DFT results

formula; method; result
Mo(HF)(NH)F* dissociation to Mo(NH)F* + HF* on β-Mo2N(001) (Mo/N termination); rev-vdW-DF2; "Mo-F bond length in the transition state (breaking bond) 3.37 Å; absolute value of the transition-state imaginary frequency, frozen slab 37 cm^-1; net charge on the adsorbate at the saddle point (Bader partitioning) -0.76 e; ZPE correction to the forward barrier -0.06 eV"
MoF5* + AlH2* → MoF4* + AlH2F* on Mo(110); rev-vdW-DF2; "Mo-F bond length in the transition state (breaking bond) 2.05 Å; TS F···Al distance (bond formation) 2.91 Å; absolute value of the transition-state imaginary frequency, frozen slab 34 cm^-1; net charge on the adsorbate at the saddle point (Bader partitioning) -1.69 e; ZPE correction to the forward barrier 0.00 eV"